First-principles data

Ca2MgRh4As3 in P-4m2, tetragonal
functional: r²SCAN
near-Fermi-level density of states (DOS, window half-width ≈ 0.4 eV): 0.491 states/eV per atom

La2PdAgGe2 in P-6m2
functional: r²SCAN
near-Fermi-level density of states (DOS, window half-width ≈ 0.4 eV): 0.569 states/eV per atom

Ca2Ru3CoGe4 in P-4m2, Os substituting for Ru (site 1 of 3), 1 in 9
functional: HSE
near-Fermi-level density of states (DOS, window half-width ≈ 0.4 eV): 0.342 states/eV per atom

Ba5SrMg4 in P4/mmm, Y substituting for Ba (4-fold site), 1 in 20
functional: r²SCAN
near-Fermi-level density of states (DOS, window half-width ≈ 0.4 eV): 1.018 states/eV per atom